Simulation summary

We ran HSE06 on r2SCAN+rVV10 geometries on a (10$\bar{1}$0) 180° domain wall decorated with an aluminum vacancy in wurtzite AlN (IDB*-type inversion domain wall (zigzag), defect in the -3 charge state, areal defect density 1/93 Å⁻², flat-wall migration) (remark: not checked against measurements) and found that its energy barrier for moving the defect-free domain wall over the same wall area is 3.071 eV.
We ran HSE06 on r2SCAN+rVV10 geometries on nitrogen substituted on the oxygen site at the 180° domain wall on (100) in ferroelectric Pca2_1 ZrO$_2$ (with the tetragonal pattern reversed and the polar layers in register, charge -1, defect at (0.25, 0.75, 0.25) of the non-polar parent's cell, 3-fold O site, one defect per 51 Å² of wall, wall moving with oxygen crossing the cation plane) (remark: not checked against measurements) and found that its energy barrier for moving the defect-free domain wall over the same wall area is 0.079 eV.
When La in place of Hf paired with a vacancy of O at the 180° domain wall on (100) in polar orthorhombic (Pca21) HfO2 (with the tetragonal pattern reversed and the polar layers in register, charge +1, defect at (0, 0, 0) and (0.25, -0.25, -0.25) of the non-polar parent's cell, 3-fold O site, one defect per 51 Å² of wall, wall moving with oxygen crossing the cation plane) is calculated with LDA on r2SCAN+rVV10 geometries (remark: not checked against measurements), the energy barrier for moving the defect-free domain wall over the same wall area is 0.124 eV.
We ran r2SCAN+rVV10 on paired La_Zr and V_O at the 180° DW on (010) in o-ZrO$_2$ (Pca2_1) (no sign change of the tetragonal X$_2$⁻ mode, polar layers in register, net charge +1, defect at fractional positions (0, 0, 0) and (-0.25, -0.25, -0.25) of the nonpolar parent, O site with CN = 3, wall area 54 Å² per defect, wall migration by the shift-inside path (O stays in its cation tetrahedron)) (remark: not checked against measurements) and found that its energy barrier for moving the defect-free domain wall over the same wall area is 0.096 eV.
We ran PBEsol on r2SCAN+rVV10 geometries on a proton bonded to O at the 180° domain wall on (100) in polar orthorhombic (Pca2₁) HfO$_2$ (with the tetragonal pattern reversed and the polar layers in register, charge +1, defect at (0.25, 0.75, 0.25) of the non-polar parent's cell, 3-fold O site, one defect per 51 Å² of wall, wall moving with oxygen crossing the cation plane) (remark: not checked against measurements) and found that its energy barrier for moving the defect-free domain wall over the same wall area is 0.103 eV.
When an interstitial O at the 180° domain wall on (010) in polar orthorhombic (Pca21) Hf0.5Zr0.5O2 (with the tetragonal pattern reversed and the polar layers in register, which is locally Pbca, cations ordered in planes that alternate along c, charge -2, defect at (0.5, 0, 1) of the non-polar parent's cell, one defect per 53 Å² of wall, wall moving with oxygen crossing the cation plane) is calculated with PBEsol on r2SCAN+rVV10 geometries (remark: not checked against measurements), the energy barrier for moving the defect-free domain wall over the same wall area is 0.729 eV.
We ran HSE06 on r2SCAN+rVV10 geometries on Mo in place of Nb at the 180° domain wall on (11-20) in R3c LiNbO3 (the Y wall, charge +1, defect at (0, 0, 0) of the non-polar parent's rhombohedral cell, one defect per 82 Å² of wall) (remark: not checked against measurements) and found that its energy barrier for moving the defect-free domain wall over the same wall area is 0.219 eV.
When Al in place of Hf paired with a vacancy of O at the 180° domain wall on (010) in polar orthorhombic (Pca21) HfO2 (with the tetragonal pattern kept and the polar layers in register, charge +1, defect at (0, 0, 0) and (0.25, -0.25, -0.25) of the non-polar parent's cell, 3-fold O site, one defect per 53 Å² of wall, wall moving with oxygen staying in its cation tetrahedron) is calculated with HSE06 on r2SCAN+rVV10 geometries (remark: not checked against measurements), the energy barrier for moving the defect-free domain wall over the same wall area is 0.254 eV.
When gadolinium substituted on the hafnium site at the 180° domain wall on (010) in ferroelectric Pca2_1 HfO$_2$ (defect of charge -1 at (0, 0, 0) in paraelectric parent coordinates, one per 53 Å² of Pbca-like wall, tetragonal pattern inverted, polar layers unshifted, oxygen traversing the cation plane as the wall advances) is calculated with HSE06 on r2SCAN+rVV10 geometries (remark: not checked against measurements), the energy barrier for moving the defect-free domain wall over the same wall area is 0.930 eV.
When paired Al_Hf and V_O at the 180° DW on (110) in o-Hf$_{0.5}$Zr$_{0.5}$O$_2$ (Pca2_1) (with the tetragonal pattern reversed and the polar layers in register, cations ordered in planes that alternate along c, charge +1, defect at (0, 0, 0) and (0.25, -0.25, 0.25) of the non-polar parent's cell, 3-fold O site, one defect per 74 Å² of wall, wall moving with oxygen crossing the cation plane) is calculated with PBEsol on r2SCAN+rVV10 geometries (remark: not checked against measurements; depends on the cell's width), the energy barrier for moving the defect-free domain wall over the same wall area is 0.256 eV.
When a vacancy of Al paired with O in place of N at the 180° domain wall on (10-10) in wurtzite AlN (the zigzag inversion boundary IDB*, charge -2, defect at (0.333, 0.667, 0) and (0.333, 0.667, -0.5) of the non-polar parent's cell, one defect per 93 Å² of wall, wall moving held flat) is calculated with PBEsol on r2SCAN+rVV10 geometries (remark: not checked against measurements), the energy barrier for moving the defect-free domain wall over the same wall area is 2.868 eV.
We ran LDA on r2SCAN+rVV10 geometries on Si in place of Hf at the 180° domain wall on (010) in polar orthorhombic (Pca21) HfO2 (with the tetragonal pattern kept and the polar layers in register, at -1% biaxial strain across the polar axis, charge 0, defect at (0, 0, 0) of the non-polar parent's cell, one defect per 53 Å² of wall, wall moving with oxygen staying in its cation tetrahedron) (remark: not checked against measurements) and found that its energy barrier for moving the defect-free domain wall over the same wall area is 0.128 eV.
We ran r2SCAN on r2SCAN+rVV10 geometries on a vacancy of O at the 180° domain wall on (11-20) in R3c LiNbO3 (Y domain wall, defect in charge state +2 at fractional (0.625, 0.875, 0.25) of the non-polar rhombohedral parent cell, 82 Å² of wall area per defect) (remark: not checked against measurements) and found that its energy barrier for moving the defect-free domain wall over the same wall area is 0.214 eV.
When a missing O atom at the (010) 180° domain wall of ferroelectric orthorhombic HfO$_2$ (space group Pca2₁) (tetragonal order retained and polar layers in registry across the DW, defect charge +2, site (0.25, 0.75, 0.25) of the nonpolar reference cell, O site coordination 3, 1 defect/106 Å² of DW, DW propagation by intra-tetrahedral O displacement) is calculated with PBEsol on r2SCAN+rVV10 geometries (remark: not checked against measurements), the energy barrier for moving the defect-free domain wall over the same wall area is 0.463 eV.
We ran r2SCAN on r2SCAN+rVV10 geometries on Fe in place of Ti paired with a vacancy of O at the head-to-tail 90° domain wall on (101) in tetragonal PbTiO3 (charge +1, defect at (0.5, 0.5, 0.5) and (0.5, 0.5, 0) of the non-polar parent's cell, one defect per 89 Å² of wall) (remark: not checked against measurements; a lower bound) and found that its energy barrier for moving the defect-free domain wall over the same wall area is 0.047 eV.
We ran LDA on r2SCAN+rVV10 geometries on scandium replacing aluminum paired with a vacancy of nitrogen at the 180-degree domain wall on (21$\bar{3}$0) in wurtzite AlN (array of kinks spaced 2.5 cells apart on an IDB*, wall moves as the kinks move, defect of charge +1 with its members at (0.333, 0.667, 0) and (0.667, 0.333, 0) of the non-polar parent cell, wall area 82 Å²/defect) (remark: not checked against measurements) and found that its energy barrier for moving the defect-free domain wall over the same wall area is 0.976 eV.
We ran PBEsol on r2SCAN+rVV10 geometries on paired Y_Hf and V_O at the 180° DW on (100) in o-Hf$_{0.5}$Zr$_{0.5}$O$_2$ (Pca2_1) (one defect pair of net charge +1 per 51 Å² of wall, located at (0, 0, 0) and (0.25, -0.25, 0.25) of the non-polar parent cell, 3-coordinate oxygen site, cation species alternating plane by plane along c, tetragonal pattern conserved, polar layers in registry, oxygen remaining in its tetrahedral cation cage during wall motion) (remark: not checked against measurements; depends on the cell's width) and found that its energy barrier for moving the defect-free domain wall over the same wall area is 0.294 eV.
When a missing O atom at the (100) 180° domain wall of ferroelectric orthorhombic ZrO$_2$ (space group Pca2₁) (with the tetragonal pattern reversed and the polar layers in register, charge +2, defect at (0.25, 0.75, 0.25) of the non-polar parent's cell, 3-fold O site, one defect per 51 Å² of wall, wall moving with oxygen crossing the cation plane) is calculated with LDA on r2SCAN+rVV10 geometries (remark: not checked against measurements), the energy barrier for moving the defect-free domain wall over the same wall area is 0.103 eV.
We ran HSE06 on r2SCAN+rVV10 geometries on yttrium substituted on the hafnium site at the 180° domain wall on (010) in ferroelectric Pca2_1 HfO$_2$ (with the tetragonal pattern reversed and the polar layers in register, which is locally Pbca, at +1% biaxial strain across the polar axis, charge -1, defect at (0, 0, 0) of the non-polar parent's cell, one defect per 53 Å² of wall, wall moving with oxygen crossing the cation plane) (remark: not checked against measurements) and found that its energy barrier for moving the defect-free domain wall over the same wall area is 0.973 eV.
We ran LDA on r2SCAN+rVV10 geometries on La in place of Hf paired with a vacancy of O at the head-to-tail 90° domain wall on (011) in polar orthorhombic (Pca21) Hf0.5Zr0.5O2 (a twin that exchanges b and c, by the operation (a,c,b), cations ordered in planes that alternate along a, charge +1, defect at (0, 0, 0) and (0.25, -0.25, -0.25) of the non-polar parent's cell, 3-fold O site, one defect per 75 Å² of wall, wall moving with oxygen staying in its cation tetrahedron) (remark: not checked against measurements) and found that its energy barrier for moving the defect-free domain wall over the same wall area is 0.088 eV.
When strontium substituted on the hafnium site at the 180° domain wall on (010) in ferroelectric Pca2_1 Hf$_{0.5}$Zr$_{0.5}$O$_2$ (opposite sign of tetragonal distortion in the two domains, no polar-layer offset, local Pbca structure, cations layered along [001], defect of charge -2 at fractional coordinates (0, 0, 0) of the paraelectric parent, wall area 53 Å² per defect, oxygen crosses the cation plane as the wall moves) is calculated with r2SCAN on r2SCAN+rVV10 geometries (remark: not checked against measurements), the energy barrier for moving the defect-free domain wall over the same wall area is 0.774 eV.
When silicon substituted on the zirconium site at the 180° domain wall on (010) in ferroelectric Pca2_1 ZrO$_2$ (tetragonal mode in phase across the wall, in-register polar layers, 0 charge state, defect position (0, 0, 0) in nonpolar parent cell units, one defect every 54 Å² of wall, non-crossing wall motion (O within its cation tetrahedron)) is calculated with LDA on r2SCAN+rVV10 geometries (remark: not checked against measurements), the energy barrier for moving the defect-free domain wall over the same wall area is 0.174 eV.